First-principles data

| formula | space group | theory | result |
|---|---|---|---|
| C7H7NO5U | #2 | r²SCAN+rVV10 | elastic constant (C11) 71.0 GPa; elastic constant (C12) 15.0 GPa; elastic constant (C13) 9.1 GPa; elastic constant (C22) 26.9 GPa; elastic constant (C23) 9.8 GPa; elastic constant (C33) 24.3 GPa |
| Tl2Fe3S4 | #72 | r2SCAN meta-GGA | formation energy -0.5 eV/atom |
| FeCrF5 | #2 | r²SCAN+U | energy above hull 33 meV/atom; density 3.79 g/cm³ |
| Zr3Ti2Ir3 | #193 | r2SCAN meta-GGA | states at the Fermi level 0.82 per eV per atom |
| K2CuPd3F12 | #12 | r²SCAN+U | net magnetic moment 0.0 μB/atom |
| V4W | R-3m | r2SCAN meta-GGA | interband ε2 (0.5 eV) 117; interband ε2 (0.75 eV) 33; interband ε2 (1 eV) 19; interband ε2 (1.25 eV) 18; interband ε2 (1.5 eV) 20; interband ε2 (2 eV) 23 |
| CuInAl4S8 | #160 | r2SCAN meta-GGA | nearest neighbours (Cu–S) 2.28 Å; nearest neighbours (Al–S) 2.30 Å; nearest neighbours (In–S) 2.53 Å |
| C18H13Br3N2O | #2 | r²SCAN+rVV10 shifted to the HSE06 gap | refractive index at long wavelengths 1.86; electronic permittivity 3.47; refractive index at 589 nm 1.93; birefringence at long wavelengths 0.409; birefringence at 589 nm 0.496; Abbe number 15 |
| Fe3NiPt2 | #12 | HSE06 hybrid DFT | calculated band gap 0.0 eV |
| tetragonal Heusler Rh2CoSb | - | r2SCAN meta-GGA | mean Bader basin volume (Rh) 15.8 Å³; mean Bader basin volume (Co) 10.8 Å³; mean Bader basin volume (Sb) 15.9 Å³ |
| C10H5F4MnO2 | P-1 | r²SCAN+rVV10 | field gradient Vzz (Mn) 6.15 ×10²¹ V/m²; field gradient's asymmetry (Mn) 0.19; quadrupole coupling size (Mn) 49.1 MHz; highest NQR line (Mn) 14.6 MHz |
| Sn2Te2Se | #166 | r²SCAN+rVV10 | volume 30 Å³/atom |
| Rb3ScPu2S6 | #12 | r²SCAN+rVV10 | volume 27 Å³/atom |
| Ca3Ni2Si4 | #12 | r2SCAN meta-GGA | nearest neighbours (Ni–Si) 2.22 Å; nearest neighbours (Ca–Si) 3.11 Å |
| Ni4AlGe | #26 | r2SCAN meta-GGA | unscreened plasma energy of free electrons 2.94 eV; least unscreened plasma energy over polarisations 2.40 eV; lowest plasmon 19.12 eV; plasmonic quality −ε1/ε2 at 633 nm 0.36; sunlight absorbed by an opaque piece 39 %; daylight through a 10 nm film 30 % |
| SnVSbO6 | P-31c | HSE06 hybrid DFT | sizes of the largest moments within atomic spheres (V) 1.54 μB |
| perovskite KZnF3 | #221 | r2SCAN meta-GGA | electron density of states mass 0.46 m_e; effective density of conduction states at 300 K 7.9e+18 per cm³; distance to the next conduction band 4.64 eV; hole mass 1.3 m_e; hole density of states mass 8.2 m_e; effective density of valence states at 300 K 5.9e+20 per cm³ |
| KAuI2 | #166 | r²SCAN+rVV10 | volume 51 Å³/atom |
| Ba3Cr2ZrO9 | #5 | r²SCAN+U | formation energy -2.9 eV/atom |
| C3H3InO6 | #173 | HSE06 hybrid DFT | calculated least direct gap 6.80 eV; calculated band gap with spin-orbit coupling 6.80 eV |
| YScMgCo | #99 | r2SCAN meta-GGA | field gradient Vzz (Mg) -0.91 ×10²¹ V/m²; field gradient's asymmetry (Mg) 0.00; quadrupole coupling size (Mg) 4.37 MHz; highest NQR line (Mg) 1.31 MHz; field gradient Vzz (Co) 0.70 ×10²¹ V/m²; field gradient's asymmetry (Co) 0.00 |
| MgCuGa2 | #63 | r2SCAN meta-GGA | absorption of a small sphere in water (400 to 700 nm) 7.8 μm²/μm³; absorption of a small sphere in water (700 to 1350 nm) 4.0 μm²/μm³ |
| RaCeCuS3 | #63 | r²SCAN+rVV10 | nearest neighbours (Cu–S) 2.33 Å; nearest neighbours (Ce–S) 2.79 Å; nearest neighbours (Ra–S) 3.23 Å |
| MnPd3Cu2 | #65 | r2SCAN meta-GGA | formation energy -0.3 eV/atom |
| C4H8CoO7 | P-1 | r²SCAN+U+rVV10 | gap slope with pressure -116 meV/GPa; calculated gap slope with log volume 3.58 eV; calculated least direct gap slope with log volume 3.55 eV; log moment slope with log volume -0.01; hydrostatic bulk modulus 30.9 GPa |
| SrPdPtAl2 | #129 | r2SCAN meta-GGA | states at the Fermi level 0.47 per eV per atom |
| Na4Al3Ge3O12I sodalite | - | r²SCAN shifted to the HSE06 gap | refractive index at long wavelengths 1.58; electronic permittivity 2.48; refractive index at 589 nm 1.60; Abbe number 42; onset of direct absorption at 1 per μm 4.87 eV; calculated onset above band gap 0.03 eV |
| InGaTe3 | #14 | r²SCAN+rVV10 | electron density of states mass 0.76 m_e; effective density of conduction states at 300 K 1.7e+19 per cm³; distance to the next conduction band 0.48 eV; hole mass 0.72 m_e; hole density of states mass 1.5 m_e; effective density of valence states at 300 K 4.8e+19 per cm³ |
| Sr2Ir2In3Sn | #8 | r2SCAN meta-GGA | volume 24 Å³/atom |
| SrMnHfN3 | #11 | HSE06 hybrid DFT | calculated band gap 1.2 eV |
| Ca3Pd7Bi4 | #12 | r2SCAN meta-GGA | nearest neighbours (Pd–Bi) 2.68 Å; nearest neighbours (Pd–Pd) 2.79 Å; nearest neighbours (Ca–Pd) 2.94 Å |
| Ag3Au4Zn2 | #12 | r2SCAN meta-GGA | colour CIELAB (L*) 93; colour CIELAB (a*) -3; colour CIELAB (b*) 19; colour CIELAB (C*) 19 |